With LAK on r2SCAN geometries, we obtain for an In atom (with a share of the trapped electrons; neighbours O at 2.11, 2.21 and 2.39 Å; nearest metal Ga at 2.97 Å; 1.5 Å from the defect) at an O vacancy (charge 0; the missing O was bonded to 1 In, 1 Ga and 2 Zn; nearest metals In at 1.5 Å, Ga at 1.8 Å, Zn at 2.2 Å, Zn at 2.7 Å and Ga at 3.5 Å) in a-InGaZnO4 obtained at a quenching rate of 3 K ps⁻¹ (remark: such values missed their lab check, which had only other elements; a learned potential made the glass; includes a lasting rearrangement of the glass) a ¹¹⁵In NQCC (C_Q) of -482 MHz and an asymmetry parameter η of the electric field gradient tensor of 0.42.